Simulation summary

Within r2SCAN meta-GGA, tetragonal Ba4Sr2Hf4Nb4O19 (space group I4/mmm) is found to have an enthalpy of formation of -3.28 eV per atom.

trigonal K3Ti8O8N4 (space group P-3m1) was studied in r2SCAN meta-GGA, where its volume equals 12.0 Å³ per atom.

Within rev-vdW-DF2, rhombohedral BaSn2As2 (space group R-3m) is found to have an enthalpy of formation of -0.61 eV per atom.

trigonal Ta7Pb2C6 (space group P-3m1) was studied in r2SCAN meta-GGA, where its volume equals 14.2 Å³ per atom.

The (103) surface of La3As2S (space group Immm) was studied in r2SCAN meta-GGA, where its E_vac − E_F equals 2.73 eV.

Within r2SCAN meta-GGA, orthorhombic Re7MnB16 (space group Pmma) is found to have an enthalpy of formation of -0.42 eV per atom.

rhombohedral Sr6BeTh6F30 (space group R-3) was studied in r2SCAN+rVV10, where its magnetic moment equals 0.00 μB/atom.

Within r2SCAN meta-GGA, the (001) surface of tetragonal ZrAgH (space group P4/nmm) is found to have an E_surf of 1.22 J/m2.

Within HSE06 hybrid DFT, AlF3 (space group P4/nmm) is found to have a theoretical E_g (direct) of 10.03 eV. As measured, AlF3 (R-3c) has a band gap of 11.0 eV (approximate value).

Within r2SCAN meta-GGA, GaSi3C3N (space group Amm2) is found to have a theoretical bandgap of 1.76 eV.

monoclinic Mg7Cu8CdP8 (space group Pm) was studied in HSE06 hybrid DFT, where its theoretical bandgap equals 0.33 eV.

Within r2SCANh, tetragonal ordered Hf2.75Ti0.25N4 (space group P-4) is found to have a magnetic moment of 0.00 μB/atom.

Within DFT (PBEsol), Zr2Re7N14 (space group C2221) is found to have a volume of 11.4 Å³ per atom.

wurtzite InAs (space group P63mc) was studied in r2SCAN meta-GGA, where its enthalpy of formation equals -0.38 eV per atom. In experiments on InAs (F-43m), the formation enthalpy is -58.6 kJ/mol (298 K).

Within HSEsol, triclinic Na20Ag4Ge8PoSe27 (space group P1) is found to have a volume of 25.5 Å³ per atom.

Within r2SCAN meta-GGA, Ra2B2O5 (space group P21/c) is found to have a theoretical E_g (direct) of 4.14 eV.